## rhombohedral Al7 As3 P2 Sb2 (space group R3m)
DFT (r2SCAN) results
atomic volume: 24 Å³/atom

## rhombohedral Bi1 Ca2 O6 Os1 (space group R-3)
MACE-MPA-0 (machine-learned potential) results
remark: without LO-TO splitting
top zone-centre optical mode: 638 1/cm

## tetragonal Co5 Cr2 Ni1 (space group I4/mmm)
DFT (r2SCAN) results
formation energy: 0.2 eV per atom

## monoclinic Se3 Te5 Zr4 (space group Cm)
r2SCAN+rVV10 results
volumetric mass density: 5.774 g/cm³
mean nearest-neighbour distance: 2.794 angstrom
cell parameter a: 28.59 angstrom
unit-cell edge length b: 3.842 angstrom
lattice constant c: 6.650 angstrom
interaxial angle β in the conventional cell: 102.6 °

## tetragonal Cu3 Zr5 (space group P4/mmm), +0.5% biaxial strain parallel to (001)
DFT (r2SCAN) results
atomic volume: 19 Å³/atom

## rhombohedral Bi1 I6 In1 K2 (space group R3)
DFT (PBEsol) results
orientationally averaged effective hole mass (harmonic average): 0.166 m_0
shear modulus (VRH average): 4.10 GPa
Hill-averaged Young's modulus: 11.18 GPa
elastic constant C11: 20.19 GPa
elastic constant C12: 12.68 GPa

## monoclinic La4 Ni1 Pt3 Sn2 (space group Cm)
SevenNet-l3i5 (machine-learned potential) results
remark: doubtful: it relaxed to a cell whose proportions differ from the given one's by over 8%
atomic volume: 25 Å³/atom

## Ag3GeF7 (space group R3m)
DFT (LDA) results
remark: doubtful: it includes the strain energy of another functional's geometry
formation energy: -1.7 eV per atom

## TiSi4C5 (space group R3m), -1% uniaxial strain along [1-100]
GFN1-xTB (tight binding) results
orientationally averaged effective hole mass (harmonic average): 1.324 m_0
strain energy: 1.097 meV per atom
σ (uniaxial, tension positive): -3.091 GPa

## tetragonal F6 Mo1 Zn1 (space group P4/mmm), P4/mmm atomic arrangement with 67% mixed pairs
DFT (r2SCAN) results
largest on-site spin moment: 1.715 Bohr magnetons

## La2Ir3CuGa4 (space group P-4m2)
DFT (r2SCAN) results
DOS within ~0.2 eV of EF: 0.676 states/eV per atom

## rhombohedral Co1 Fe6 (space group R-3m), under 1.5 GPa pressure
rVV10 results
magnetic moment per atom: 2.2 Bohr magnetons per atom

## hexagonal C1 Ga1 Re2 (space group P6_3/mmc)
rSCAN results
DOS within ~0.2 eV of EF: 0.764 states/eV per atom

## tetragonal Mo1 Nb2 Ni1 Ti2 (space group P4mm)
DFT (PBEsol) results
DOS within ~0.2 eV of EF: 1.071 states/eV per atom

## tetragonal Be1 Cd1 S4 Zn2 (space group I-42m)
DFT (PBEsol) results
formation energy: -0.8 eV per atom

## triclinic C14H4S12 (space group P-1), +1.2% biaxial strain parallel to (010)
r2SCAN+D3(BJ)-ATM results
theoretical band gap: 1.3 eV

## M-GdNbO4, +2% biaxial strain parallel to (001)
DFT (r2SCAN) results
largest on-site spin moment: 6.939 Bohr magnetons
strain energy: 4.284 meV per atom
mean in-plane stress (negative in compression): 2.337 GPa

## URuB4 (space group Cmmm)
HSEsol results
theoretical band gap: 0.0 eV

## rhombohedral Al1 Cr2 Lu1 O6 (space group R3), using the ScCr2AlO6 cell parameters
TASK results
magnetic moment per atom: 0.6 Bohr magnetons per atom

## orthorhombic Ag1 Br2 Cl2 K2 Li1 (space group Pmm2)
DFT (r2SCAN) results
orientationally averaged effective hole mass (harmonic average): 1.132 m_0
median optical transition energy: 9.434 eV

## trigonal Br3 Cl1 H2 Sc2 (space group P3m1)
BEEF-vdW results
orientationally averaged effective hole mass (harmonic average): 1.639 m_0

## cubic B12 Lu1 (space group Fm-3m)
DFT (PBEsol) results
volumetric mass density: 4.965 g/cm³
experimental value: density 4.87 g/cm³ (cubic)

## MnPt4Pd3 (space group I4/mmm)
MACE-MPA-0 (machine-learned potential) results
elastic constant C44: 88.81 GPa
ν_VRH: 0.347
aggregate compressional wave velocity VP: 4.330 km/s
polycrystalline shear wave velocity: 2.096 km/s
Debye temperature ΘD from the average sound velocity: 282.5 K

## cubic Mn3 Si1 (space group Pm-3n)
r2SCAN+SOC results
remark: doubtful: the run may have ended in a false, metastable or unconverged electronic or spin state
magnetic moment per atom: 1.3 Bohr magnetons per atom

## Tl2CdZnF6 (space group Fm-3m)
MN12-SX results
theoretical lowest direct band-gap energy E_dir: 5.117 eV

## monoclinic C6H3F3 (space group C2/c)
mBEEF results
average electron effective mass: 3.25 m_0

## Ga2Al4AsSb5 (space group P3m1)
hybrid DFT (HSE06) results
theoretical band gap: 0.9 eV

## monoclinic C5H5Br5 (space group P2_1/c), under 4 GPa pressure
r2SCAN+D3(BJ) results
first-shell C bond distance (max.): 1.089 angstrom
volumetric strain: -16.51 %

## monoclinic O5 Si2 Zn1 (space group C2/c)
GAM results
remark: doubtful: it includes the strain energy of another functional's geometry
formation energy: -2.1 eV per atom

## rhombohedral Al1 Mo3 Nb3 Ta1 (space group R3)
MACE-MPA-0 (machine-learned potential) results
bulk modulus B0: 188 GPa

## monoclinic Al1 Co1 Fe2 Sc2 (space group C2/m)
DFT (PBEsol) results
magnetic moment per atom: 0.5 Bohr magnetons per atom

## hexagonal Ca1 In1 Sn1 (space group P6_3/mmc), under 0.5 GPa pressure
hybrid DFT (HSE06) results
remark: doubtful
DOS within ~0.2 eV of EF: 0.266 states/eV per atom